DFT results

zinc monoxide (ZnO) (P63mc), Cd_Zn at the (0001) I1 stacking fault, in the q = 0 charge state by r²SCAN => Bader charge of Cd at the site nearest the fault plane 1.21 e, distance between cadmium and its closest atom, for Cd on the site nearest the fault plane 2.161 angstrom, QTAIM charge of Cd at a site remote from the fault 1.22 e, Cd nearest-neighbour distance far from the fault plane 2.16 angstrom, V_rel (far from the fault) 7.5 Å^3